Simulation summary

HSE06 ΔSCF on r2SCAN geometries run on amorphous oxide of In and Ga in the atomic ratio 1:1, In atom (with a share of the trapped electrons; neighbours O at 2.10, 2.11 and 2.13 Å; nearest metal In at 2.76 Å; 1.49 Å from the defect) at an O vacancy with one H 3.4 Å away (charge -1; as H on metal; the missing O was bonded to 3 In and 1 Ga; the metals nearest to the vacant site are In at 1.5 Å, In at 2.0 Å, Ga at 2.2 Å, In at 3.3 Å and Ga at 3.6 Å) (remark: not checked against measurements; a learned potential made the glass; metals trap two of the electrons, and in HSE06 such forms are almost never as stable as charge +1; without the cell's charged background, about 0.2 eV higher per unit of positive charge) finished: In 3d core-level binding energy shift relative to the In average in the defect-free film = -0.26 eV